Simulation summary

1. N_O defect in a-In-Ga-O (In/Ga = 1/2), at an O site with original Ga–O bond lengths of 1.88, 1.94, 2.03 and 2.07 Å: DD-PBE0 (remark: a learned potential made the glass; not checked against measurements, and a related check on crystals missed; a single hole may be bound too weakly; one site in one model) effective Hubbard correlation energy U of the defect -0.45 eV